Computed values

inward migration of H at Si-terminated C49-TiSi$_{2}$(021), axes a < c < b, the most weakly bound atom of an adsorbed layer of 9.8 H atoms/nm² (8 per cell), with the others left on the surface, from its most stable site up to 2.37 Å deep to that 2.37 to 4.73 Å deep; RPBE on rescaled rev-vdW-DF2 geometries (remark: not checked against measurements; the real surface would probably be partly covered by its own adatoms; metastable, as a structure with another adatom moved lies lower; a lower minimum on the outer side makes the barrier from there higher; the saddle leads to a state with another adatom moved; not the effective barrier, as the route passes a lower minimum that would trap the atom); energy of the saddle point relative to the starting site (without zero-point energy): 0.15 eV
subsurface interstitial H in stepped Rh(211), least tightly bound of 7 adsorbed H per cell (9.9 per nm²), incorporated at its most favorable site up to 2.15 Å into the slab, with the others kept on the surface; rev-vdW-DF2; height of H above the clean surface's top atoms: -1.99 Å; distance from H to the nearest Rh: 1.85 Å; distance from H to the nearest other H of the layer: 2.44 Å; Bader charge of H: -0.06 e
Ru(acac)2(CO)2 adsorbed on Ru(0001) precovered with 5.0 O per nm², 1.59 nm² cell, acac: acetylacetonate; RPBE//rev-vdW-DF2 (remark: the same calculation in rev-vdW-DF2 missed its lab check on clean surfaces); adsorption energy (negative if bound): 1.03 eV; change in adsorption energy from the clean surface (positive if weaker): 0.51 eV
(101)-oriented alpha-cristobalite SiO$_{2}$ with 4.9 Q3 Si-OH surface sites per nm², band of the antisymmetric deformation of CH3 bonded to In (4 modes per cell) at the reacting site after the step O-SiMe3* + InMe3 → O-InMe2* + SiMe4 (earlier: SiMe3(NMe2) binds at O-H and loses NMe2 as HNMe2), 1.6 nm² per periodic cell; DFT (PBEsol) (remark: such values missed their lab check in r2SCAN+rVV10; another conformer than in r2SCAN+rVV10; the product may have lower forms); harmonic wavenumber (intensity-weighted mean): 1384 cm-1
a-Ga-Zn-O (cation ratio Ga:Zn = 2:1), O atom (bonded to 2 Ga and 1 Zn; 2.59 Å from the defect) at interstitial H (charge -1; as H on metal; nearest metals Ga at 1.5 Å, Ga at 2.6 Å, Ga at 2.8 Å, Ga at 3.1 Å and Zn at 3.1 Å); DFT (r2SCAN) (remark: such values missed their lab check; a learned potential made the glass; usually not the lowest form at this charge; includes a lasting rearrangement of the glass); quadrupole coupling C_Q of ¹⁷O: 5.78 MHz; field-gradient asymmetry η: 0.57
the reaction SiH2Cl2* → SiH2Cl* + Cl* on Si-terminated CoSi2(111) precovered with 5.4 Co per nm², 1.12 nm² cell; rev-vdW-DF2 (remark: the barrier may be far too high, as the path may not begin at the reactant's lowest pose; the program warned about an electronic state); Cl-Si distance in the transition state (breaking bond): 2.15 Å; magnitude of the transition state's imaginary frequency (rigid slab): 99 cm-1; net Bader charge on the adsorbate in the transition state: -0.18 e; zero-point correction to the forward barrier: 0.07 eV
wurtzite AlN [P63mc], Pd on Al's site, net spin 1 μB at charge -2 and 0 μB at charge -3; HSE06 + one-dimensional multiphonon theory (remark: the carrier changes its orbital on the way; such values missed their lab check badly, and real capture can be far faster); direct multiphonon capture cross-section at 300 K (electron capture at charge -2): 1.5e-20 cm²; direct multiphonon capture cross-section at 150 K (electron capture at charge -2): 4.7e-22 cm²; direct multiphonon capture cross-section at 450 K (electron capture at charge -2): 8e-20 cm²; direct multiphonon capture coefficient at 300 K (electron capture at charge -2): 3.1e-13 cm³/s; activation energy of the capture cross-section near 300 K (electron capture at charge -2): 0.12 eV
rhombohedral LaAlO3 [R-3c], vacancy of La, net spin 2 μB at charge -1 and 1 μB at charge -2; hybrid DFT (HSE06); transition level above valence band (-1/-2): 0.64 eV; transition level below conduction band (-1/-2): 4.82 eV